With DFT-r2SCAN, we obtain for InAu2Y3 in P4/mmm a plasma frequency of 4.29 eV, a rms Fermi velocity of 5.42 ×10⁵ m/s, a resistivity times mean free path of 15.3 ×10⁻¹⁶ Ω m², a lowest plasma frequency of 4.03 eV, a highest plasma frequency of 4.42 eV and a resistivity times mean free path along best axis of 14.6 ×10⁻¹⁶ Ω m².
Calculations on HfMoGe in Pnma with DFT-r2SCAN yield a plasma frequency of 2.99 eV, a rms Fermi velocity of 4.05 ×10⁵ m/s, a resistivity times mean free path of 23.9 ×10⁻¹⁶ Ω m², a lowest plasma frequency of 2.66 eV, a highest plasma frequency of 3.17 eV and a resistivity times mean free path along best axis of 21.9 ×10⁻¹⁶ Ω m².
Calculations on AuAg2Pt3 in P-3m1 with DFT-r2SCAN yield a plasma frequency of 6.95 eV, a rms Fermi velocity of 8.57 ×10⁵ m/s, a resistivity times mean free path of 8.89 ×10⁻¹⁶ Ω m², a lowest plasma frequency of 5.07 eV, a highest plasma frequency of 7.72 eV and a resistivity times mean free path along best axis of 7.17 ×10⁻¹⁶ Ω m².
With DFT-r2SCAN, we obtain for La2CuZn in P4/mmm a plasma frequency of 4.28 eV, a rms Fermi velocity of 3.97 ×10⁵ m/s, a resistivity times mean free path of 12.9 ×10⁻¹⁶ Ω m², a lowest plasma frequency of 4.23 eV, a highest plasma frequency of 4.39 eV and a resistivity times mean free path along best axis of 12.1 ×10⁻¹⁶ Ω m².
Calculations on CuPtSr2P2 in P-6m2 with DFT-r2SCAN yield a plasma frequency of 3.72 eV, a rms Fermi velocity of 6.72 ×10⁵ m/s, a resistivity times mean free path of 27.3 ×10⁻¹⁶ Ω m², a lowest plasma frequency of 0.45 eV, a highest plasma frequency of 4.55 eV and a resistivity times mean free path along best axis of 18.6 ×10⁻¹⁶ Ω m².
Calculations on TiMnPt2 in Pmmm with DFT-r2SCAN yield a plasma frequency of 4.58 eV, a rms Fermi velocity of 4.32 ×10⁵ m/s, a resistivity times mean free path of 11.4 ×10⁻¹⁶ Ω m², a lowest plasma frequency of 3.51 eV, a highest plasma frequency of 5.69 eV and a resistivity times mean free path along best axis of 8.18 ×10⁻¹⁶ Ω m².
With DFT-r2SCAN, we obtain for Ta4C2SbP in P-6m2 a plasma frequency of 4.78 eV, a rms Fermi velocity of 5.52 ×10⁵ m/s, a resistivity times mean free path of 12.9 ×10⁻¹⁶ Ω m², a lowest plasma frequency of 4.76 eV, a highest plasma frequency of 4.80 eV and a resistivity times mean free path along best axis of 12.6 ×10⁻¹⁶ Ω m².
With DFT-r2SCAN, we obtain for Nb10Ti in C2/m a plasma frequency of 5.38 eV, a rms Fermi velocity of 3.74 ×10⁵ m/s, a resistivity times mean free path of 7.05 ×10⁻¹⁶ Ω m², a lowest plasma frequency of 5.28 eV, a highest plasma frequency of 5.51 eV and a resistivity times mean free path along best axis of 6.85 ×10⁻¹⁶ Ω m².
Calculations on Ti3Co2Pd in P4/mmm with DFT-r2SCAN yield a plasma frequency of 3.29 eV, a rms Fermi velocity of 2.91 ×10⁵ m/s, a resistivity times mean free path of 14.5 ×10⁻¹⁶ Ω m², a lowest plasma frequency of 1.06 eV, a highest plasma frequency of 3.96 eV and a resistivity times mean free path along best axis of 10.1 ×10⁻¹⁶ Ω m².
Calculations on Pd5CaAs2 in Immm with DFT-r2SCAN yield a plasma frequency of 3.30 eV, a rms Fermi velocity of 3.25 ×10⁵ m/s, a resistivity times mean free path of 16.7 ×10⁻¹⁶ Ω m², a lowest plasma frequency of 2.93 eV, a highest plasma frequency of 3.62 eV and a resistivity times mean free path along best axis of 14.4 ×10⁻¹⁶ Ω m².
Calculations on In3AgLa in C2/m with DFT-r2SCAN yield a plasma frequency of 3.66 eV, a rms Fermi velocity of 5.72 ×10⁵ m/s, a resistivity times mean free path of 22.8 ×10⁻¹⁶ Ω m², a lowest plasma frequency of 3.02 eV, a highest plasma frequency of 4.06 eV and a resistivity times mean free path along best axis of 20.0 ×10⁻¹⁶ Ω m².
Calculations on Sc2CoSn2 in Ibam with DFT-r2SCAN yield a plasma frequency of 1.95 eV, a rms Fermi velocity of 2.52 ×10⁵ m/s, a resistivity times mean free path of 35.2 ×10⁻¹⁶ Ω m², a lowest plasma frequency of 1.61 eV, a highest plasma frequency of 2.10 eV and a resistivity times mean free path along best axis of 30.9 ×10⁻¹⁶ Ω m².
With DFT-r2SCAN, we obtain for Al2Pd8Fe in C2/m a plasma frequency of 4.43 eV, a rms Fermi velocity of 4.87 ×10⁵ m/s, a resistivity times mean free path of 14.6 ×10⁻¹⁶ Ω m², a lowest plasma frequency of 4.03 eV, a highest plasma frequency of 4.63 eV and a resistivity times mean free path along best axis of 13.4 ×10⁻¹⁶ Ω m².
Calculations on MnNb4C2S4 in P2/m with DFT-r2SCAN yield a plasma frequency of 3.21 eV, a rms Fermi velocity of 4.62 ×10⁵ m/s, a resistivity times mean free path of 23.5 ×10⁻¹⁶ Ω m², a lowest plasma frequency of 1.37 eV, a highest plasma frequency of 3.90 eV and a resistivity times mean free path along best axis of 16.7 ×10⁻¹⁶ Ω m².
Calculations on AgPdCl2F4 in P-1 with DFT-r2SCAN yield a plasma frequency of 1.12 eV, a rms Fermi velocity of 1.71 ×10⁵ m/s, a resistivity times mean free path of 71.3 ×10⁻¹⁶ Ω m², a lowest plasma frequency of 0.75 eV, a highest plasma frequency of 1.54 eV and a resistivity times mean free path along best axis of 42.5 ×10⁻¹⁶ Ω m².
With DFT-r2SCAN, we obtain for Co2Ni2Ga in R-3m a plasma frequency of 3.50 eV, a rms Fermi velocity of 3.10 ×10⁵ m/s, a resistivity times mean free path of 13.3 ×10⁻¹⁶ Ω m², a lowest plasma frequency of 3.43 eV, a highest plasma frequency of 3.54 eV and a resistivity times mean free path along best axis of 12.2 ×10⁻¹⁶ Ω m².
Calculations on V7S8 in P-1 with DFT-r2SCAN yield a plasma frequency of 0.24 eV, a rms Fermi velocity of 0.95 ×10⁵ m/s, a resistivity times mean free path of 924 ×10⁻¹⁶ Ω m², a lowest plasma frequency of 0.21 eV, a highest plasma frequency of 0.27 eV and a resistivity times mean free path along best axis of 810 ×10⁻¹⁶ Ω m².
Calculations on LaBaGe2 in Cmcm with DFT-r2SCAN yield a plasma frequency of 1.56 eV, a rms Fermi velocity of 3.50 ×10⁵ m/s, a resistivity times mean free path of 76.5 ×10⁻¹⁶ Ω m², a lowest plasma frequency of 1.41 eV, a highest plasma frequency of 1.77 eV and a resistivity times mean free path along best axis of 62.1 ×10⁻¹⁶ Ω m².
Calculations on Zn3Zr2 in Cmcm with DFT-r2SCAN yield a plasma frequency of 3.00 eV, a rms Fermi velocity of 2.94 ×10⁵ m/s, a resistivity times mean free path of 17.1 ×10⁻¹⁶ Ω m², a lowest plasma frequency of 1.51 eV, a highest plasma frequency of 3.90 eV and a resistivity times mean free path along best axis of 10.6 ×10⁻¹⁶ Ω m².
Calculations on NiLa2Si3 in P6/mmm with DFT-r2SCAN yield a plasma frequency of 2.86 eV, a rms Fermi velocity of 3.49 ×10⁵ m/s, a resistivity times mean free path of 21.9 ×10⁻¹⁶ Ω m², a lowest plasma frequency of 2.70 eV, a highest plasma frequency of 2.93 eV and a resistivity times mean free path along best axis of 21.6 ×10⁻¹⁶ Ω m².
Calculations on AlIn2MgLa in I-4m2 with DFT-r2SCAN yield a plasma frequency of 3.34 eV, a rms Fermi velocity of 4.31 ×10⁵ m/s, a resistivity times mean free path of 21.5 ×10⁻¹⁶ Ω m², a lowest plasma frequency of 3.15 eV, a highest plasma frequency of 3.70 eV and a resistivity times mean free path along best axis of 16.7 ×10⁻¹⁶ Ω m².
With DFT-r2SCAN, we obtain for HoRh3B2 in P6/mmm a plasma frequency of 4.79 eV, a rms Fermi velocity of 5.65 ×10⁵ m/s, a resistivity times mean free path of 12.9 ×10⁻¹⁶ Ω m², a lowest plasma frequency of 2.92 eV, a highest plasma frequency of 7.19 eV and a resistivity times mean free path along best axis of 6.16 ×10⁻¹⁶ Ω m².
Calculations on Np3CrRb4S8 in R-3m with r2SCAN+rVV10 yield a plasma frequency of 0.25 eV, a rms Fermi velocity of 0.90 ×10⁵ m/s, a resistivity times mean free path of 807 ×10⁻¹⁶ Ω m², a lowest plasma frequency of 0.12 eV, a highest plasma frequency of 0.29 eV and a resistivity times mean free path along best axis of 618 ×10⁻¹⁶ Ω m².
With r2SCAN+rVV10, we obtain for Tm5Sb3 in Pnma a plasma frequency of 1.44 eV, a rms Fermi velocity of 1.83 ×10⁵ m/s, a resistivity times mean free path of 47.1 ×10⁻¹⁶ Ω m², a lowest plasma frequency of 1.34 eV, a highest plasma frequency of 1.48 eV and a resistivity times mean free path along best axis of 41.9 ×10⁻¹⁶ Ω m².
With DFT-r2SCAN, we obtain for Ag2Au3 in P4/m a plasma frequency of 7.64 eV, a rms Fermi velocity of 12.2 ×10⁵ m/s, a resistivity times mean free path of 10.7 ×10⁻¹⁶ Ω m², a lowest plasma frequency of 7.55 eV, a highest plasma frequency of 7.69 eV and a resistivity times mean free path along best axis of 10.4 ×10⁻¹⁶ Ω m².
With DFT-r2SCAN, we obtain for Fe4SrSi6 in I-42m a plasma frequency of 0.26 eV, a rms Fermi velocity of 1.06 ×10⁵ m/s, a resistivity times mean free path of 824 ×10⁻¹⁶ Ω m², a lowest plasma frequency of 0.25 eV, a highest plasma frequency of 0.28 eV and a resistivity times mean free path along best axis of 712 ×10⁻¹⁶ Ω m².
With DFT-r2SCAN, we obtain for Au14PdAs in Amm2 a plasma frequency of 4.54 eV, a rms Fermi velocity of 6.40 ×10⁵ m/s, a resistivity times mean free path of 16.6 ×10⁻¹⁶ Ω m², a lowest plasma frequency of 4.45 eV, a highest plasma frequency of 4.64 eV and a resistivity times mean free path along best axis of 15.5 ×10⁻¹⁶ Ω m².
With DFT-r2SCAN, we obtain for Be2CuNi3 in P4/mmm a plasma frequency of 5.56 eV, a rms Fermi velocity of 5.86 ×10⁵ m/s, a resistivity times mean free path of 10.3 ×10⁻¹⁶ Ω m², a lowest plasma frequency of 5.55 eV, a highest plasma frequency of 5.57 eV and a resistivity times mean free path along best axis of 9.09 ×10⁻¹⁶ Ω m².
Calculations on Zr2PSe2 in R-3m with r2SCAN+rVV10 yield a plasma frequency of 3.70 eV, a rms Fermi velocity of 6.30 ×10⁵ m/s, a resistivity times mean free path of 23.2 ×10⁻¹⁶ Ω m², a lowest plasma frequency of 1.56 eV, a highest plasma frequency of 4.40 eV and a resistivity times mean free path along best axis of 16.5 ×10⁻¹⁶ Ω m².
With DFT-r2SCAN, we obtain for Al4PtMg in Cmcm a plasma frequency of 5.87 eV, a rms Fermi velocity of 8.97 ×10⁵ m/s, a resistivity times mean free path of 13.5 ×10⁻¹⁶ Ω m², a lowest plasma frequency of 4.37 eV, a highest plasma frequency of 6.80 eV and a resistivity times mean free path along best axis of 10.4 ×10⁻¹⁶ Ω m².
Calculations on GaAg2Sr in Pnma with DFT-r2SCAN yield a plasma frequency of 2.61 eV, a rms Fermi velocity of 4.21 ×10⁵ m/s, a resistivity times mean free path of 34.3 ×10⁻¹⁶ Ω m², a lowest plasma frequency of 1.78 eV, a highest plasma frequency of 3.43 eV and a resistivity times mean free path along best axis of 21.7 ×10⁻¹⁶ Ω m².
Calculations on Ni6ZrHf in P63/mmc with DFT-r2SCAN yield a plasma frequency of 2.46 eV, a rms Fermi velocity of 4.22 ×10⁵ m/s, a resistivity times mean free path of 39.2 ×10⁻¹⁶ Ω m², a lowest plasma frequency of 2.37 eV, a highest plasma frequency of 2.63 eV and a resistivity times mean free path along best axis of 29.3 ×10⁻¹⁶ Ω m².